First-principles data

BaNi₅Si₃ in No. 63 by r²SCAN → real permittivity ε′ at 633 nm -5.1, ε″(633 nm) 18
Mn₃NiRh₁₂ in No. 123 by r²SCAN → average QTAIM charge of Mn 0.92 e, average QTAIM charge of Ni 0.28 e, average QTAIM charge of Rh -0.25 e
La6Bi3As2Te in C2/m by r2SCAN+rVV10 → Te-5s N(EF) per eV per Te atom 0.002, Te-5p N(EF) per eV per Te atom 0.041
rhombohedral silver tantalate in No. 161 by r²SCAN → electric field gradient Vzz at O -1.28 ×10²¹ V/m², quadrupole asymmetry parameter for oxygen 0.87, absolute value of the nuclear quadrupole coupling constant of oxygen 0.790 MHz, O NQR frequency ν_NQR (highest line) 0.213 MHz
YbB₂O₄Cl in No. 2 by r²SCAN → E_hull 38 meV per atom, cohesive energy per atom 6.11 eV per atom, ρ_calc 4.83 g/cm³, heat of formation with spin-orbit effects included -2.738 eV per atom
MgRhF₆ in No. 148 by r²SCAN → Pugh's ratio B/G 1.07, P-wave velocity VP 4.31 km s⁻¹, shear wave velocity 2.78 km s⁻¹, average speed of sound 3.05 km s⁻¹, Debye temperature 395 K, glass limit of κ_lat 1.0 W m-1 K-1
Ru₆ZnAl₅ in No. 71 by r²SCAN → Drude plasma frequency 6.04 eV, r.m.s. Fermi speed 4.72 ×10⁵ m/s, interconnect figure of merit ρλ 7.03 ×10⁻¹⁶ Ω m², minimum plasma frequency 5.69 eV, maximum plasma energy ħω_p 6.42 eV, ρλ product along the best axis 6.45 ×10⁻¹⁶ Ω m²
Ruddlesden-Popper strontium orthotitanate by r²SCAN → hole effective mass mh* in the (001) plane 2.7 m0, c-axis hole mass mh,c 1.0 m0
BaRh₂BiSb in No. 11 by r²SCAN → real permittivity ε′ at 633 nm -2.8, ε″(633 nm) 12
ZrPdPtIn in F-43m by r²SCAN → intensity reflection coefficient at 450 nm 33 %, intensity reflection coefficient at 550 nm 43 %, intensity reflection coefficient at 633 nm 37 %, intensity reflection coefficient at 650 nm 36 %
CaNi2In9 in P6/mmm by r²SCAN → Drude plasma frequency 4.37 eV, r.m.s. Fermi speed 6.46 ×10⁵ m/s, interconnect figure of merit ρλ 17.9 ×10⁻¹⁶ Ω m², minimum plasma frequency 4.31 eV, maximum plasma energy ħω_p 4.49 eV, ρλ product along the best axis 17.1 ×10⁻¹⁶ Ω m²
Pb₆As₂PI₃ in No. 12 by r2SCAN+rVV10 → distance between the nearest lead and phosphorus atoms 2.91 Å, distance between the nearest lead and arsenic atoms 2.97 Å, distance between the nearest lead and iodine atoms 3.44 Å
ZnIn₂ in No. 140 by r²SCAN → Drude plasma frequency 8.85 eV, r.m.s. Fermi speed 13.0 ×10⁵ m/s, interconnect figure of merit ρλ 8.70 ×10⁻¹⁶ Ω m², minimum plasma frequency 8.80 eV, maximum plasma energy ħω_p 8.94 eV, ρλ product along the best axis 8.63 ×10⁻¹⁶ Ω m²
RuRhP in No. 216 by r²SCAN → Ru-4d N(EF) per eV per Ru atom 1.58, Rh-4d N(EF) per eV per Rh atom 0.76, P-3p N(EF) per eV per P atom 0.16
Pt₂AgIn₄ in No. 166 by r²SCAN → wavelength of the dip in R(λ) 440 nm, dip reflectivity R_dip 47 %
MgZr₅Sb₃ in No. 193 by r²SCAN → absolute value of the nuclear quadrupole coupling constant of antimony 43.4 MHz, Sb NQR frequency ν_NQR (highest line) 12.5 MHz
TlUO₃Cl in No. 11 by r2SCAN+rVV10 → average QTAIM charge of Tl 0.84 e, average QTAIM charge of U 2.97 e, average QTAIM charge of O -1.04 e, average QTAIM charge of Cl -0.69 e
Li2LaPuSe4 in P2/m by HSE → theoretical VBM–CBM gap 2.0 eV
V2CSb in P63/mmc by r²SCAN → average QTAIM charge of V 1.25 e, average QTAIM charge of C -1.85 e, average QTAIM charge of Sb -0.66 e
Nd2NI3 in C2/m by HSE (remark: 4f levels left out) → theoretical VBM–CBM gap 2.1 eV
La₃RuPd in No. 2, Ru-99 Moessbauer spectrometry by r²SCAN → Ru isomer shift relative to Ru metal 0.18 mm/s, eQV_zz(Ru) -1.46 mm/s, electric field gradient Vzz at Ru -18.9 ×10²¹ V/m², quadrupole asymmetry parameter for ruthenium 0.25
FrV(PO₄)₂ in No. 12 by r2SCAN+U → distance between the nearest phosphorus and oxygen atoms 1.48 Å, distance between the nearest vanadium and oxygen atoms 1.82 Å, distance between the nearest francium and oxygen atoms 3.17 Å
Li₂CeVO₄ in No. 119 by r2SCAN+U → E_hull 126 meV per atom, ρ_calc 5.06 g/cm³
NiCu₃Zn₄ in No. 123 by r²SCAN (remark: metallic, and in good metals electrons carry most of the heat) → Pugh's ratio B/G 3.39, P-wave velocity VP 4.76 km s⁻¹, shear wave velocity 2.19 km s⁻¹, average speed of sound 2.47 km s⁻¹, Debye temperature 319 K, glass limit of κ_lat 0.96 W m-1 K-1